bixbyite indium(III) oxide, osmium substitutional on indium, charge +1, spin 1, on the In site with 6 O at a mean 2.18 Å, about Ci symmetry, nucleus: In with 6 O at 2.11 to 2.22 Å, 3.83 Å from the atom with the most spin, mean of 2 alike by DD-PBE0 on HSE06 geometries (remark: rough, as it's sensitive to the k-mesh; the isotropic part lacks core polarization) -> isotropic part of the ¹¹⁵In hyperfine interaction 26.5 MHz, anisotropic ¹¹⁵In hyperfine interaction constant b (A∥ = a + 2b) 1.33 MHz